| Crystal | Case | Theory | Remark | Result |
|---|---|---|---|---|
| amorphous 1:1:2 indium-gallium-zinc oxide | Zn atom (bonded to 4 O; 2.65 Å from the defect) at interstitial H (charge -1; as a hydroxyl; nearest metals Zn at 2.5 Å, Zn at 2.5 Å, Zn at 2.6 Å, Ga at 2.7 Å and In at 2.8 Å) | LAK on r2SCAN geometries | such values missed their lab check; a learned potential made the glass; metals trap two of the electrons, and in HSE06 such forms are almost never as stable as charge +1; includes a lasting rearrangement of the glass; the sign means little, as η is near 1 | quadrupole coupling C_Q of ⁶⁷Zn 8.6 MHz |
| amorphous 4:2:3 indium-gallium-zinc oxide | Zn atom (bonded to 3 O; to 4 O without the defect; 1.63 Å from the defect) at an O vacancy (charge 0; the missing O was bonded to 1 In, 1 Ga and 1 Zn; nearest metals Ga at 1.5 Å, Zn at 1.6 Å, In at 2.1 Å, In at 3.2 Å and In at 3.4 Å) | HSE06 on r2SCAN geometries | such values missed their lab check; a learned potential made the glass | quadrupole coupling C_Q of ⁶⁷Zn 23.7 MHz |
| amorphous-phase InGaZnO4 | Zn atom (bonded to 4 O; 3.23 Å from the defect) at an O vacancy holding two H (charge +2; as one H on metal and a hydroxyl; the missing O was bonded to 2 In, 1 Ga and 1 Zn; nearest metals Ga at 2.0 Å, In at 2.2 Å, Zn at 2.5 Å, In at 2.5 Å and Zn at 3.2 Å) | LAK on r2SCAN geometries | such values missed their lab check; a learned potential made the glass | quadrupole coupling C_Q of ⁶⁷Zn -24.6 MHz |
| amorphous 1:1:4 indium-gallium-zinc oxide | Zn atom (bonded to 4 O at 1.88 to 2.19 Å), defect-free quenched configuration #4 | r2SCAN meta-GGA | such values missed their lab check; a learned potential made the glass | quadrupole coupling C_Q of ⁶⁷Zn -31.7 MHz; field-gradient asymmetry η 0.70 |
| amorphous 2:1:2 indium-gallium-zinc oxide | Zn atom (bonded to 5 O at 1.97 to 2.22 Å), defect-free quenched configuration #3 | r2SCAN with semicore states | such values missed their lab check; a learned potential made the glass; the sign means little, as η is near 1 | quadrupole coupling C_Q of ⁶⁷Zn -20.5 MHz |
| amorphous 2:1:1 indium-gallium-zinc oxide | Zn atom (bonded to 4 O at 1.90 to 2.08 Å), defect-free quenched configuration #7 | r2SCAN meta-GGA | such values missed their lab check; a learned potential made the glass | quadrupole coupling C_Q of ⁶⁷Zn -21.2 MHz; field-gradient asymmetry η 0.71 |
| amorphous indium zinc oxide with an atomic In:Zn ratio of 1:1 | Zn atom (bonded to 4 O and 1 H; to 4 O without the defect; 1.74 Å from the defect) at an O vacancy holding one H (charge -1; as H on metal; the missing O was bonded to 1 In and 3 Zn; nearest metals Zn at 1.8 Å, Zn at 2.1 Å, In at 2.2 Å, Zn at 2.4 Å and Zn at 3.3 Å) | HSE06 on r2SCAN geometries | such values missed their lab check; a learned potential made the glass; it may ionize in a larger cell; metals trap two of the electrons, and in HSE06 such forms are almost never as stable as charge +1 | quadrupole coupling C_Q of ⁶⁷Zn 15.4 MHz |
| amorphous In-Ga-Zn oxide (In:Ga:Zn = 1:2:1) | Zn atom (bonded to 5 O; 3.00 Å from the defect) at interstitial H (charge -1; as H on metal; nearest metals Zn at 1.7 Å, In at 2.0 Å, In at 2.6 Å, Zn at 3.0 Å and Ga at 3.1 Å) | r2SCAN meta-GGA | such values missed their lab check; a learned potential made the glass; usually not the lowest form at this charge | quadrupole coupling C_Q of ⁶⁷Zn -17.9 MHz; field-gradient asymmetry η 0.82 |
| amorphous 2:3:1 indium-gallium-zinc oxide | Zn atom (bonded to 5 O at 1.92 to 2.35 Å), defect-free quenched configuration #1 | r2SCAN with semicore states | such values missed their lab check; a learned potential made the glass | quadrupole coupling C_Q of ⁶⁷Zn 25.3 MHz |
| amorphous 2:1:3 indium-gallium-zinc oxide | Zn atom (neighbours O at 1.91, 1.94, 2.00 and 2.03 Å; nearest metal Ga at 2.90 Å; 2.27 Å from the defect) at an O vacancy (charge +2; the missing O was bonded to 1 In and 2 Zn; nearest metals Zn at 2.2 Å, Zn at 2.3 Å, In at 2.4 Å, Zn at 3.1 Å and In at 3.1 Å) | r2SCAN meta-GGA | such values missed their lab check; a learned potential made the glass | quadrupole coupling C_Q of ⁶⁷Zn 35.3 MHz; field-gradient asymmetry η 0.48 |
| amorphous 5:1:6 indium-gallium-zinc oxide | Zn atom (bonded to 4 O; 2.70 Å from the defect) at interstitial H (charge +1; as a hydroxyl; nearest metals Zn at 2.5 Å, In at 2.5 Å, Ga at 2.6 Å, Zn at 2.7 Å and Zn at 3.0 Å) | HSE06 on r2SCAN geometries | such values missed their lab check; a learned potential made the glass; includes a lasting rearrangement of the glass | quadrupole coupling C_Q of ⁶⁷Zn 31.8 MHz |
| amorphous 3:2:1 indium-gallium-zinc oxide | Zn atom (bonded to 4 O; 3.73 Å from the defect) at an O vacancy (charge 0; the missing O was bonded to 2 In, 1 Ga and 1 Zn; nearest metals Zn at 1.7 Å, Ga at 1.7 Å, In at 2.6 Å, In at 3.0 Å and In at 3.7 Å) | HSE06 on r2SCAN geometries | such values missed their lab check; a learned potential made the glass | quadrupole coupling C_Q of ⁶⁷Zn 35.5 MHz |
| amorphous gallium zinc oxide with an atomic Ga:Zn ratio of 1:5 | Zn atom (bonded to 4 O; 3.72 Å from the defect) at interstitial H (charge -1; as a hydroxyl; nearest metals Zn at 2.4 Å, Zn at 2.4 Å, Zn at 2.6 Å, Zn at 2.6 Å and Zn at 2.7 Å) | LAK on r2SCAN geometries | such values missed their lab check; a learned potential made the glass; metals trap two of the electrons, and in HSE06 such forms are almost never as stable as charge +1; includes a lasting rearrangement of the glass | quadrupole coupling C_Q of ⁶⁷Zn -13.0 MHz |
| amorphous 10:1:1 indium-gallium-zinc oxide | Zn atom (bonded to 4 O; 2.93 Å from the defect) at interstitial H (charge -1; as a hydroxyl; nearest metals In at 2.5 Å, In at 2.8 Å, In at 2.8 Å, Ga at 2.8 Å and Zn at 2.9 Å) | HSE06 on r2SCAN geometries | such values missed their lab check; a learned potential made the glass; it may ionize in a larger cell; metals trap two of the electrons, and in HSE06 such forms are almost never as stable as charge +1; includes a lasting rearrangement of the glass | quadrupole coupling C_Q of ⁶⁷Zn -17.7 MHz |
| amorphous indium zinc oxide with an atomic In:Zn ratio of 1:5 | Zn atom (bonded to 3 O and 1 H; to 4 O without the defect; 1.71 Å from the defect) at interstitial H (charge -1; as H on metal; nearest metals Zn at 1.6 Å, Zn at 1.7 Å, Zn at 2.4 Å, Zn at 2.6 Å and Zn at 3.1 Å) | HSE06 on r2SCAN geometries | such values missed their lab check; a learned potential made the glass; usually not the lowest form at this charge | quadrupole coupling C_Q of ⁶⁷Zn 35.1 MHz |
| amorphous In-Ga-Zn oxide (In:Ga:Zn = 1:3:2) | Zn atom (bonded to 4 O; 2.79 Å from the defect) at interstitial H (charge -1; as H on metal; nearest metals Ga at 1.6 Å, Ga at 2.5 Å, Zn at 2.8 Å, Zn at 2.9 Å and Zn at 3.4 Å) | HSE06 on r2SCAN geometries | such values missed their lab check; a learned potential made the glass; usually not the lowest form at this charge; includes a lasting rearrangement of the glass | quadrupole coupling C_Q of ⁶⁷Zn -14.0 MHz |
| amorphous indium zinc oxide with an atomic In:Zn ratio of 2:1 | Zn atom (bonded to 4 O at 1.94 to 2.00 Å), defect-free quenched configuration #1 | r2SCAN meta-GGA | such values missed their lab check; a learned potential made the glass; the sign means little, as η is near 1 | quadrupole coupling C_Q of ⁶⁷Zn -19.5 MHz; field-gradient asymmetry η 0.96 |
| amorphous Ga-Zn oxide (Ga:Zn = 1:1) | Zn atom (bonded to 4 O; 3.38 Å from the defect) at an O vacancy (charge +2; the missing O was bonded to 2 Ga and 1 Zn; nearest metals Ga at 1.9 Å, Ga at 2.0 Å, Zn at 2.2 Å, Zn at 3.1 Å and Ga at 3.2 Å) | r2SCAN meta-GGA | such values missed their lab check; a learned potential made the glass | quadrupole coupling C_Q of ⁶⁷Zn -17.6 MHz; field-gradient asymmetry η 0.65 |
| amorphous 1:3:6 indium-gallium-zinc oxide | Zn atom (bonded to 4 O; 3.99 Å from the defect) at interstitial H (charge +1; as a hydroxyl; nearest metals Ga at 2.3 Å, Zn at 2.5 Å, In at 2.6 Å, In at 2.9 Å and Ga at 2.9 Å) | LAK on r2SCAN geometries | such values missed their lab check; a learned potential made the glass | quadrupole coupling C_Q of ⁶⁷Zn 21.0 MHz |
| amorphous gallium zinc oxide with an atomic Ga:Zn ratio of 1:2 | Zn atom (bonded to 4 O; 3.74 Å from the defect) at an O vacancy (charge +2; the missing O was bonded to 2 Ga and 2 Zn; nearest metals Zn at 1.6 Å, Zn at 2.1 Å, Ga at 2.4 Å, Ga at 2.9 Å and Zn at 3.1 Å) | LAK on r2SCAN geometries | such values missed their lab check; a learned potential made the glass; includes a lasting rearrangement of the glass | quadrupole coupling C_Q of ⁶⁷Zn 24.2 MHz |
| amorphous indium zinc oxide with an atomic In:Zn ratio of 1:3 | Zn atom (bonded to 4 O; 3.59 Å from the defect) at an O vacancy holding one H (charge -1; as H on metal; the missing O was bonded to 1 In and 3 Zn; nearest metals Zn at 1.5 Å, Zn at 1.8 Å, In at 2.0 Å, Zn at 2.5 Å and Zn at 3.1 Å) | LAK on r2SCAN geometries | such values missed their lab check; a learned potential made the glass; it may ionize in a larger cell; metals trap two of the electrons, and in HSE06 such forms are almost never as stable as charge +1 | quadrupole coupling C_Q of ⁶⁷Zn 24.8 MHz |
| amorphous 1:4:1 indium-gallium-zinc oxide | Zn atom (bonded to 4 O at 1.92 to 2.29 Å), defect-free quenched configuration #1 | r2SCAN meta-GGA | such values missed their lab check; a learned potential made the glass | quadrupole coupling C_Q of ⁶⁷Zn 33.3 MHz; field-gradient asymmetry η 0.68 |
| amorphous 4:1:1 indium-gallium-zinc oxide | Zn atom (bonded to 4 O at 1.89 to 2.06 Å), defect-free quenched configuration #1 | HSE06 on r2SCAN geometries | such values missed their lab check; a learned potential made the glass; the sign means little, as η is near 1 | quadrupole coupling C_Q of ⁶⁷Zn -21.3 MHz |
| amorphous 5:1:3 indium-gallium-zinc oxide | Zn atom (bonded to 4 O; to 5 O without the defect; 2.54 Å from the defect) at an O vacancy holding one H (charge +1; as H on metal; the missing O was bonded to 2 In, 1 Ga and 1 Zn; nearest metals In at 2.0 Å, In at 2.2 Å, Zn at 2.5 Å, Ga at 2.8 Å and Zn at 3.6 Å) | r2SCAN meta-GGA | such values missed their lab check; a learned potential made the glass; the structure isn't a minimum in HSE06 | quadrupole coupling C_Q of ⁶⁷Zn -20.2 MHz; field-gradient asymmetry η 0.81 |
| amorphous Ga-Zn oxide (Ga:Zn = 2:1) | Zn atom (bonded to 4 O at 1.91 to 2.03 Å), defect-free, quenched sample 1 | HSE06 on r2SCAN geometries | such values missed their lab check; a learned potential made the glass | quadrupole coupling C_Q of ⁶⁷Zn -20.5 MHz |